First-principles data

At the vdW-DF2 level, Hf2ZrSeS5 [Cm] (remark: doubtful: it includes the strain energy of another functional's geometry) shows a mixing enthalpy with respect to Cm Hf₂ZrS₆ and Cm Hf₂ZrSe₆ of 0.719 meV atom⁻¹.